Simulation summary

formula	space group	case	theory	remark	result
niobium disulfide	-	neutral point defect Vac_Nb in a sheet, 36-atom supercell	revPBE	doubtful: the average over energy may be far from the value at the Fermi level itself, and can even change the other way	density of states within about 0.4 eV of the Fermi energy 0.642 states/eV per atom
Ga3InSe4	Cm, #8	two-dimensional structure, 2L	rev-vdW-DF2	doubtful	valence band maximum below the vacuum level 5.79 eV
TiNbO4	Cmmm	(010) surface, 10.0 Å film	r2SCAN meta-GGA	-	calculated bandgap 0.00 eV
vanadium aluminum carbide MAX phase	-	-	SCAN	-	density of states within about 0.2 eV of the Fermi energy 0.534 states/eV per atom